At the r²SCAN level, MgNiAu6 [P4/mmm] shows an absorption of a small sphere in water (400 to 700 nm) of 24 μm²/μm³ and an absorption of a small sphere in water (700 to 1350 nm) of 3.3 μm²/μm³.
According to r²SCAN, Cd6RhO8 [Fm-3m] has an absorption of a small sphere in water (400 to 700 nm) of 4.8 μm²/μm³ and an absorption of a small sphere in water (700 to 1350 nm) of 2.1 μm²/μm³.
At the r²SCAN level, Sr2MgNi3As4 [P-4m2] shows an absorption of a small sphere in water (400 to 700 nm) of 18 μm²/μm³ and an absorption of a small sphere in water (700 to 1350 nm) of 12 μm²/μm³.
At the r²SCAN level, Ti2Rh2Zn [Immm] shows an absorption of a small sphere in water (400 to 700 nm) of 10 μm²/μm³ and an absorption of a small sphere in water (700 to 1350 nm) of 5.3 μm²/μm³.
At the r2SCAN+rVV10 level, NiPtBi4 [P2_1/c] shows an absorption of a small sphere in water (400 to 700 nm) of 11 μm²/μm³ and an absorption of a small sphere in water (700 to 1350 nm) of 2.9 μm²/μm³.
At the r2SCAN+rVV10 level, Cs4K3BaCl8 [R-3m] shows an absorption of a small sphere in water (400 to 700 nm) of 0.85 μm²/μm³ and an absorption of a small sphere in water (700 to 1350 nm) of 2.9 μm²/μm³.
According to r²SCAN, HfTiCoCu [F-43m] has an absorption of a small sphere in water (400 to 700 nm) of 17 μm²/μm³ and an absorption of a small sphere in water (700 to 1350 nm) of 6.7 μm²/μm³.
At the r²SCAN level, Ca2Ag4In5 [Immm] shows an absorption of a small sphere in water (400 to 700 nm) of 16 μm²/μm³ and an absorption of a small sphere in water (700 to 1350 nm) of 4.2 μm²/μm³.
According to r²SCAN, Mg8Pd2Sn [Imm2] has an absorption of a small sphere in water (400 to 700 nm) of 14 μm²/μm³ and an absorption of a small sphere in water (700 to 1350 nm) of 3.9 μm²/μm³.
According to r²SCAN, HfNiZn5 [P4/mmm] has an absorption of a small sphere in water (400 to 700 nm) of 18 μm²/μm³ and an absorption of a small sphere in water (700 to 1350 nm) of 6.5 μm²/μm³.
According to r²SCAN, ScPdAg2 [F-43m] has an absorption of a small sphere in water (400 to 700 nm) of 23 μm²/μm³ and an absorption of a small sphere in water (700 to 1350 nm) of 5.2 μm²/μm³.
According to r²SCAN, TaAu3 [P4/mmm] has an absorption of a small sphere in water (400 to 700 nm) of 19 μm²/μm³ and an absorption of a small sphere in water (700 to 1350 nm) of 4.4 μm²/μm³.
According to r²SCAN, Sr2MgPt4In3 [P-4m2] has an absorption of a small sphere in water (400 to 700 nm) of 29 μm²/μm³ and an absorption of a small sphere in water (700 to 1350 nm) of 5.2 μm²/μm³.
At the r²SCAN level, La2AgGa3Al4 [P-4m2] shows an absorption of a small sphere in water (400 to 700 nm) of 11 μm²/μm³ and an absorption of a small sphere in water (700 to 1350 nm) of 3.9 μm²/μm³.
According to r²SCAN, Sr2InGe [Amm2] has an absorption of a small sphere in water (400 to 700 nm) of 15 μm²/μm³ and an absorption of a small sphere in water (700 to 1350 nm) of 5.7 μm²/μm³.
According to r²SCAN, Sr2RhCu3Ga4 [P-4m2] has an absorption of a small sphere in water (400 to 700 nm) of 26 μm²/μm³ and an absorption of a small sphere in water (700 to 1350 nm) of 4.1 μm²/μm³.